First-principles data

Task: estimate the r²SCAN result for O-vacancy defect in a sandwich of Ru(0001), amorphous HfO2 and Ru(0001) (site in the amorphous HfO2 film with 3 Hf bonds, 5.2 Å from the electrode's outermost plane at interface 2, 10.5×10¹³ cm⁻²) (remark: one site in one model; includes a wider rearrangement of the stack; a lone defect's would differ; not checked against measurements).
Answer: defect formation energy, E_F set by the metal electrode, μ from the total energy of the O2 molecule 4.51 eV, energy to transfer this site's O into an inner interstitial site of the electrode (negative if energetically favourable) 5.43 eV and ΔE for O transfer from this site to the nearest interface (negative = exothermic) 1.24 eV

Q: What does TASK on r2SCAN geometries give for InP (F-43m) with 6.25% of the In atoms replaced by C (1.2×10²¹ cm⁻³) (periodic array of neutral dopants, at the undoped r2SCAN+rVV10 lattice, site symmetry 3m, no spin-orbit coupling) (remark: not checked against measurements; another form is close in energy, and other methods may prefer it; the valence band edge is ill-defined)?
A: The calculated mean height above the valence band edge of the minority-spin impurity band in the forbidden gap is 1.41 eV, the calculated bottom of the in-gap minority-spin impurity band, measured from the valence band maximum is 1.21 eV, the calculated upper edge of the minority-spin impurity band in the gap, measured from the valence band maximum is 1.48 eV, the in-gap impurity band (IB) occupancy for minority spin is 0.0 %, the weight of the minority-spin in-gap impurity states on the C site is 28 % and the degree of localisation of the minority-spin in-gap impurity band on the atoms neighbouring C is 18 %.

Task: estimate the PBEsol ΔSCF on r2SCAN+rVV10 geometries result for a Si atom (in C3H9Si; bonded to 3 C, and to Ta of the surface) of reacted SiMe3(NHSiMe3) (split into C3H10NSi (on Ta) and C3H9Si (on Ta)) on bare cubic TaN(100), distorted (coverage 0.65 per nm²) (remark: its lab check passed, but had no case like this; the thin slab distorts; the surface is metastable, as it has a lower form; the slab is probably too thin, so it may be 0.4 eV off; other products may be lower).
Answer: Si 2p3/2 binding energy (referenced to the Fermi level, calibrated to one measured line) 99.67 eV

Q: What does ωB97M-V/C-PCM//B3LYP-D4 with no outer waters give for the aqueous equilibrium [TaO(OH)4(H2O)]⁻ + C2H2O4 ⇌ [Ta(C2O4)(OH)4]⁻ + 2 H2O (ligand, in any protonation state: oxalate) (remark: not checked against measurements, and ωB97M-V/SMD's mean absolute error on binding constants is 8.1 log units)?
A: The log K at 25 °C is 20.0.

Task: estimate the RPBE//r2SCAN+rVV10 result for the reaction O-SiMe2(NMe2)* + HCOOH → O-SiMe2(O2CH)* + HNMe2 (co-reactant's ligand exchange; following O-H* + SiMe2(NMe2)2 → O-SiMe2(NMe2)* + HNMe2; the grafted Si is bonded to one O of the surface) on SiO2(101) surface (α-cristobalite) bearing 4.9 OH/nm² as single silanols (A = 1.63 nm² per surface cell) (remark: not checked against measurements).
Answer: adsorption energy prior to reaction, negative for binding 0.06 eV, overall reaction energy, from separated reactants to separated products -0.57 eV, energy change from separated reactants to products still adsorbed on the surface -0.14 eV and E_des of the gaseous product -0.43 eV

Task: estimate the ωB97M-V/SMD//B3LYP-D4 with 12 explicit outer waters result for the aqueous equilibrium [Ni(C4H4O6)(H2O)5] ⇌ [Ni(C4H3O6)(H2O)3]⁻ + 2 H2O + H⁺ (ligand, in any protonation state: L-tartrate) (remark: this method missed its lab check; the method's mean absolute error on like measurements is 1.6 log units).
Answer: acid dissociation exponent at 25 °C 6.2 and Δ_rG⦵(25 °C) 35.5 kJ/mol

Task: estimate the transition-state theory on r2SCAN+rVV10 result for the reaction Sc (adatom) + In (top layer) → Sc (top layer) + In (adatom) (an adatom's exchange into the top layer) on clean InN (11-20) facet (A = 1.40 nm² per surface cell) (remark: not checked against measurements).
Answer: log10 k (s⁻¹) for barrier crossing starting from an intermediate, 400 °C 12.2, log10 k (s⁻¹) for barrier crossing starting from an intermediate, 550 °C 12.3 and log10 k (s⁻¹) for barrier crossing starting from an intermediate, 700 °C 12.3

Q: What does r²SCAN give for interstitial Fe in 4H-SiC (P63mc) (net spin 3 μB at charge +1 and 2 μB at charge 0, in a metastable form at charge 0) (remark: such values missed their lab check)?
A: The reorganisation energy λ for q = +1, starting at the q = 0 equilibrium geometry is 0.51 eV, the Huang–Rhys factor in charge state +1, starting from the geometry of charge state 0 is 12, the effective harmonic phonon energy of the q = +1 potential energy curve in the +1/0 configuration coordinate diagram is 36 meV, the reorganisation energy λ for q = 0, starting at the q = +1 equilibrium geometry is 0.35 eV, the Huang–Rhys factor in charge state 0, starting from the geometry of charge state +1 is 9.1 and the effective harmonic phonon energy of the q = 0 potential energy curve in the +1/0 configuration coordinate diagram is 31 meV.

Task: estimate the optB88-vdW//rev-vdW-DF2 result for the reaction MoH2Cp2(g) + 10 O2(g) → Mo(s) + 10 CO2(g) + 6 H2(g) (remark: this method missed its lab check, putting depositions too far uphill).
Answer: E_elec(products) − E_elec(reactants) -40.76 eV, free energy of reaction, ΔG_r, at 200 °C and a partial pressure of 1 bar for each gas -44.01 eV, free energy of reaction, ΔG_r, at 300 °C and a partial pressure of 1 bar for each gas -44.56 eV and free energy of reaction, ΔG_r, at 400 °C and a partial pressure of 1 bar for each gas -45.13 eV

Task: estimate the PBEsol (partly with r2SCAN force constants) + T-matrix and Boltzmann transport result for a B substitutional on Ga (BGa) in rhombohedral indium gallium zinc oxide (ZnInGaO4) (R3m, No. 160) (ordered structure, neutral charge state, defect concentration 1×10²⁰ cm⁻³) (remark: the same calculation in r2SCAN missed its lab check; the real, disordered material conducts heat much less well).
Answer: mode-averaged phonon-defect scattering rate at ν = 0.5 THz 0.026 ns⁻¹, mode-averaged phonon-defect scattering rate at ν = 1 THz 0.33 ns⁻¹, mode-averaged phonon-defect scattering rate at ν = 1.5 THz 2.0 ns⁻¹, mode-averaged phonon-defect scattering rate at ν = 2 THz 12 ns⁻¹, mode-averaged phonon-defect scattering rate at ν = 3 THz 59 ns⁻¹ and mode-averaged phonon-defect scattering rate at ν = 4 THz 78 ns⁻¹

Q: What does r2SCAN + T-matrix and Boltzmann transport give for a Gd substitutional on Ga (GdGa) in alpha-gallium(III) nitride (neutral defects, 1 × 10²⁰ cm⁻³, 300 K, RTA) (remark: this method missed its lab check)?
A: The phonon frequency at 50% cumulative lattice thermal conductivity is 3.6 THz and the phonon mean free path at 50% cumulative thermal conductivity is 140 nm.

Q: What does r²SCAN give for monoclinic ZrO2 (P21/c) alloyed with Ti at 12.5% of the metal sites (epitaxially strained to the (001) plane of the polar phase at -2% biaxial strain, in its own lowest-energy orientation, single Zr28Ti4O64 SQS) (remark: not checked against measurements)?
A: The direction-averaged clamped-strain static permittivity is 21.8, the ε_⊥ at constant strain (long axis ∥ film normal, twofold axis in the film plane) is 17.5, the average high-frequency dielectric constant ε_∞ is 5.12, the smallest principal component of the clamped static dielectric tensor is 16.9, the intermediate principal static dielectric constant at constant strain is 23.9 and the largest principal static relative permittivity ε^S is 24.7.